Simulation summary

Within a mean-field microkinetic model on r²SCAN+rVV10//rev-vdW-DF2 (worse than guessing on published processes), AB-type thermal ALD of Ru on Ru(10$\bar{1}$5) (A = Ru(1,3-butadiene)(PhEt), B = H$_2$) (doses: 10 Pa for 2 s then 100 Pa for 10 s, with 5 s purges, PhEt: ethylbenzene) (remark: this model missed its lab check; every site acts as a step edge in the model; the precursor already loosens a ligand as it lands; the model has no sink for the precursor's carbon, so any that stays limits growth; no growth of Ru; that may be false, as this functional puts deposition too far uphill; not yet steady) is found to have a net growth per cycle (GPC) of Ru at 200 °C of 0.093 atoms/nm².